Computed values

* TiRh4Al5 (space group P4/mmm), -2.25% biaxial strain in the (001) plane, other dimensions held: PET-OMat-S (machine-learned potential) ΔE vs. the undeformed cell 17.81 meV/atom, average of the two in-plane principal stresses (tension taken as positive) -9.498 GPa